Computed values

1. AlN in P63mc, interstitial H at the threading mixed (a+c) dislocation, Burgers vector 1/3⟨11-23⟩, line along [0001], glide plane (1-100), lowest core structure found, one defect per 10.0 Å of line: dielectric-dependent r²SCAN hybrid on r²SCAN geometries (remark: the same calculation in r2SCAN missed its lab check in Si; may not be converged with the cell's size) defect–dislocation binding energy for q = +1, positive for attraction 2.27 eV
2. non-crystalline SiOₓ of composition x = 1.5 (Si44O66 cell), one NH3 molecule, most favorable site in one cell, center to nearest glass atom 2.45 Å before insertion, shortest contact after insertion 2.10 Å for N–Si: PBE0-D3(BJ) on r²SCAN+rVV10 geometries (remark: not checked against measurements; the glass is a bond-switching model) gas insertion energy E_ins (w.r.t. the free gas, negative for binding) -0.67 eV
3. intermetallic NiAl in #221, I bound to the Al vacancy, I adjacent to 8 Ni and 6 Al: PBEsol on rescaled r²SCAN geometries (remark: not checked against measurements; the lowest interstitial has a host atom off its site, which may take a high barrier to reach; the small cell strains the interstitial, raising its energy; the lone vacancy reconstructs, with one Ni atom moved from its own site to a site of Al) binding energy Eb between the vacancy and the I interstitial (zero-point vibrations omitted, positive if binding is favourable) 6.75 eV, energy released when the vacancy captures an interstitial I atom (positive if exothermic, with r²SCAN zero-point correction) 6.75 eV
4. tantalum phosphide (TaP) in #109, unsupported 1.14-nm-thick nanosheet with (001) faces, made, 8 atomic planes, different top and bottom terminations (top: Ta), ordered array of 9 O adatoms per nm² on the upper surface, at 300 K, current flow in the better-conducting in-plane ⟨100⟩ direction: PBEsol on rescaled r²SCAN geometries (remark: not checked against measurements) Sharvin conductance per unit width with EF shifted by -0.2 eV 6.14 G₀/nm, Sharvin conductance per unit width with EF shifted by -0.1 eV 5.52 G₀/nm, Sharvin conductance per unit width with EF shifted by +0.1 eV 3.97 G₀/nm, Sharvin conductance per unit width with EF shifted by +0.2 eV 3.78 G₀/nm
5. wet-etch step in which aqueous F⁻ together with NH4⁺ breaks the Si-O bond of Si(OSiH3)(OH)F-OSiH3 (cluster model for SiO2), microsolvated by 3 additional H2O, c(preassociated etchant) = 1 mol/L, competing associative path, not the lowest path found: ωB97M-V/SMD//B3LYP-D4 (remark: this method missed its lab check) Gibbs energy of activation at 25 °C taken as the largest increase from the reactants or any preceding minimum 68.1 kJ/mol
6. 4H-SiC in #186, Co at an interstitial site, 4H polytype, charge -1, atom: Si with 4 C at 1.88 to 1.95 Å and 1 Co at 2.22 Å, 2.2 Å from the defect: r²SCAN ΔSCF (remark: such values missed their lab check; the frozen core may make Si's shifts 10 to 20% too large) Si 2p core-level shift relative to the same site in the perfect crystal -0.55 eV, Si 2p core-level binding energy shift relative to the average over Si sites in the perfect crystal -0.53 eV, Si 2p BE shift due to initial-state effects, relative to the same lattice site in the pristine bulk -0.42 eV, screening contribution to the Si 2p binding-energy shift with respect to the corresponding site in the pristine crystal -0.13 eV
7. Si on Hf's site near the interface of amorphous HfO2 on amorphous In3GaZn2O8, 0.2 Å into the amorphous In3GaZn2O8 from interface 1, at a site bonded to 6 O: HSE06 hybrid DFT (remark: one site in one model) total spin moment in charge state +2 0.00 Bohr magnetons, d(Si–O), shortest bond of the Si atom, q = +2 1.604 Å, IAO partial charge on Si (charge state +2) 1.66 e
8. atomic H adsorbed on Al-terminated RuAl(100) precovered with 16.1 H per nm², 1.61 nm² cell: optB88-vdW//rev-vdW-DF2 (remark: the same calculation in rev-vdW-DF2 missed its lab check on clean surfaces; the layer rearranges into a higher form than its reference, and a lower one may exist) formation energy relative to H2(g) -0.31 eV
9. monoclinic HfO2, Lu-for-Hf substitution next to a Zr-for-Hf substitution, charge 0, spin 1/2, about C1 symmetry, nucleus: O with 3 Hf at 2.04 to 2.17 Å, 2.7 Å from the atom with the most spin: r²SCAN on HSE06 geometries (remark: in a test radical the isotropic part was over 25% off the all-electron value) ¹⁷O Fermi contact term -15.0 MHz, ¹⁷O anisotropic hfi parameter (A∥ − a)/2 -15.3 MHz
10. ordered Hf0.5Zr0.5O2 in #7, N at an interstitial site, μ_tot(q = -2) = 1 μB, μ_tot(q = -3) = 0 μB: r2SCAN meta-GGA (remark: one charge is never the lowest (negative U); the same atoms are lower as another defect; such values missed their lab check) reorganisation energy λ for q = -2, starting at the q = -3 equilibrium geometry 1.33 eV, Huang–Rhys factor S for relaxation in charge state -2 from the geometry of charge state -3 40, effective phonon frequency ħΩ for charge state -2 in the -2/-3 configuration coordinate diagram 29 meV, reorganisation energy λ for q = -3, starting at the q = -2 equilibrium geometry 1.54 eV, Huang–Rhys factor S for relaxation in charge state -3 from the geometry of charge state -2 42, effective phonon frequency ħΩ for charge state -3 in the -2/-3 configuration coordinate diagram 32 meV
11. Si2Cl6* → SiCl2SiCl3* + Cl* on I-precovered, Si-terminated TaSi2(10-12) (5.2 I/nm²), 1.53 nm² of surface per periodic cell: rev-vdW-DF2 (remark: this method missed its lab check on clean surfaces' barriers; the saddle has no imaginary mode on a rigid slab) activation energy (Ea) relative to the adsorbed reactant state 1.40 eV, Ea,app (from the gas-phase reactant) 0.82 eV
12. near-interface O vacancy in a-SiO2/β-Ga2O3(-201), 5.8 Å deep in the a-SiO2 layer measured from interface 2, bonded to 2 Si: r2SCAN meta-GGA (remark: one site in one model; a metastable level in HSE06; not converged with the cell's size; the same calculation in HSE06 missed its lab check) ε(+2/+1) above the β-Ga2O3 valence band maximum 2.59 eV, ε(+1/0) above the β-Ga2O3 valence band maximum 1.01 eV
13. bixbyite In2O3 in #206, Hg-for-In substitution, charge 0, spin 1/2, on the In site with 6 O at a mean 2.19 Å, about C2 symmetry, nucleus: In with 6 O at 2.11 to 2.22 Å, 4.17 Å from the atom with the most spin, mean of 2 alike: HSE06 hybrid DFT (remark: the isotropic part lacks core polarization) ¹¹⁵In isotropic hyperfine constant -23.9 MHz, ¹¹⁵In dipolar hyperfine coupling T (A∥ = A_iso + 2T) -0.50 MHz
14. OH-containing amorphous SiO2 (OH/Si molar ratio 1/6, cell composition Si36O75H6), reaction Si-O + CH3OH → Si-OCH3 + H-O of one molecule with one Si-O bond, for one representative 1.62 Å Si–O bond, attacked Si coordinated by 4 O, leaving O by 2 Si, Si–O–Si angle 128°: r²SCAN+rVV10 (remark: the glass is a bond-switching model; the highest of 2 saddles; rough, as the saddle's unstable mode wasn't resolved; a higher saddle may lie on the way) zero-point energy correction to the transition-state energy relative to the free gas and the empty glass 0.06 eV
15. (110)-oriented silicon with hydrogen surface termination outside the reaction site, gain peak (mostly the antisymmetric deformation of CH3 bonded to Si) in the infrared difference spectrum (after less before, reacting groups only, field normal to the surface, 20 cm-1 line width) of the step Ga(CH3)3(g) → Ga(CH3)2* + CH3* (at two bonded surface atoms (bare Si and bare Si)), cell covering 1.3 square nanometres: r²SCAN+rVV10 (remark: the product may have lower forms) harmonic frequency 1432 1/cm
16. CH3N(CH2)CH2 on the Al/Cu-terminated η2-CuAl(001) surface, with a the longest and b the shortest cell axis: rev-vdW-DF2 (remark: this method missed its lab check) formation energy relative to CH4(g), NH3(g) and H2(g) 1.75 eV